Calculated properties

Compound; Space group; Case; Method; Remark; Result
BaPtBi; P-6m2; neutral H interstitial, 24-atom cell; rVV10; -; density of states N(E) averaged over approximately EF ± 0.4 eV 0.639 states/eV per atom
Ga₂Au₂Y; I4/mmm, no. 139; -; WC; -; density of states N(E) averaged over approximately EF ± 0.4 eV 0.458 states/eV per atom
L12 AlCu₃; -; -; WC; -; density of states N(E) averaged over approximately EF ± 0.4 eV 0.301 states/eV per atom
PtRhGe; F-43m, no. 216; palladium substituting for rhodium, 1 out of 8; HSE; -; density of states N(E) averaged over approximately EF ± 0.4 eV 0.255 states/eV per atom
Ru₂MgCaO₆; P312, no. 149; -; N12; not the ground state; "density of states N(E) averaged over approximately EF ± 0.4 eV 0.544 states/eV per atom; spin polarization around the Fermi energy -2.11 %; Hill-averaged shear modulus GH 53.77 GPa; aggregate Young's modulus Y (VRH) 141.0 GPa; maximum zone-centre phonon frequency ω_max of the modelled cell 672.2 1/cm; highest spin magnetic moment among all atomic sites 0.664 μB"
BiZr₂As; P6₃/mmc, no. 194; cadmium substituting for bismuth, 1 out of 8; HSE; -; density of states N(E) averaged over approximately EF ± 0.4 eV 0.348 states/eV per atom
NiMnCu₄Ge₂S₈; Amm2, no. 38; -; GGA-PBEsol; -; "density of states N(E) averaged over approximately EF ± 0.4 eV 0.412 states/eV per atom; spin polarization around the Fermi energy 2.27 %; highest spin magnetic moment among all atomic sites 3.981 μB; E_mix (ref. Cu₂MnGeS₄ and Cu₂NiGeS₄, both I-42m) 0.116 meV atom⁻¹"
Cu₂Ca₃; P4/mbm, no. 127; scandium substituting for calcium (6-fold site), 1 out of 18; HSE; -; density of states N(E) averaged over approximately EF ± 0.4 eV 0.583 states/eV per atom